Computed values

We ran DFT-r2SCAN on Sc3Zr3FeSb2 in P-62m and found that its mean imaginary dielectric constant ε₂ due to interband transitions at wavelengths of 800 to 2500 nm is 33.

We ran DFT-r2SCAN on Hf<sub>3</sub>S in Cmcm and found that its mean imaginary dielectric constant ε₂ due to interband transitions at wavelengths of 800 to 2500 nm is 33.